DFT results

r2SCAN+U predicts that Mg30CoVO32 (space group P4/mmm) has a hole effective density of states (Nv) at 300 K of 1e+21 cm^-3, an energy offset ΔE to the next same-spin valence band of 0.00 eV and an absolute VBM↑–VBM↓ separation of 2.25 eV.
r2SCAN+rVV10 gives NpAgCl6 (space group #148) a hole effective density of states (Nv) at 300 K of 2e+20 cm^-3, an energy offset ΔE to the next same-spin valence band of 0.35 eV and an absolute VBM↑–VBM↓ separation of 0.38 eV.
r2SCAN+U predicts that V7Ba8O22 (space group #12) has a hole effective density of states (Nv) at 300 K of 3.5e+20 cm^-3, an energy offset ΔE to the next same-spin valence band of 0.00 eV and an absolute VBM↑–VBM↓ separation of 2.21 eV.
r2SCAN+U predicts that Ni2CaO4 (space group #141) has a hole effective density of states (Nv) at 300 K of 2.5e+19 cm^-3, an energy offset ΔE to the next same-spin valence band of 0.23 eV and an absolute VBM↑–VBM↓ separation of 0.70 eV.
r2SCAN+U predicts that CrCs3F7 (space group #55) has a hole effective density of states (Nv) at 300 K of 1.6e+21 cm^-3, an energy offset ΔE to the next same-spin valence band of 0.00 eV and an absolute VBM↑–VBM↓ separation of 0.00 eV.
r2SCAN+U gives CrGaCoO4 (space group #91) a hole effective density of states (Nv) at 300 K of 5.1e+20 cm^-3, an energy offset ΔE to the next same-spin valence band of 0.00 eV and an absolute VBM↑–VBM↓ separation of 0.77 eV.
r2SCAN+rVV10 gives PuHg3O2F6 (space group #65) a hole effective density of states (Nv) at 300 K of 1.7e+20 cm^-3, an energy offset ΔE to the next same-spin valence band of 0.03 eV and an absolute VBM↑–VBM↓ separation of 0.00 eV.
r2SCAN+U gives Mg2MnVO6 (space group P1) a hole effective density of states (Nv) at 300 K of 4e+19 cm^-3, an energy offset ΔE to the next same-spin valence band of 1.22 eV and an absolute VBM↑–VBM↓ separation of 1.50 eV.
r2SCAN+U+rVV10 gives KTiVBr6 (space group C2/c) a hole effective density of states (Nv) at 300 K of 1e+21 cm^-3, an energy offset ΔE to the next same-spin valence band of 0.00 eV and an absolute VBM↑–VBM↓ separation of 1.64 eV.
r2SCAN+U predicts that KVS2O8 (space group #148) has a hole effective density of states (Nv) at 300 K of 6.7e+20 cm^-3, an energy offset ΔE to the next same-spin valence band of 0.11 eV and an absolute VBM↑–VBM↓ separation of 1.50 eV.
r2SCAN+U predicts that bismuth manganite (BiMnO3) (space group #14) has a hole effective density of states (Nv) at 300 K of 6.2e+19 cm^-3, an energy offset ΔE to the next same-spin valence band of 0.00 eV and an absolute VBM↑–VBM↓ separation of 1.27 eV.
r2SCAN+rVV10 gives C10H18CuN6S2 (space group #2) a hole effective density of states (Nv) at 300 K of 9.3e+20 cm^-3, an energy offset ΔE to the next same-spin valence band of 0.00 eV and an absolute VBM↑–VBM↓ separation of 0.11 eV.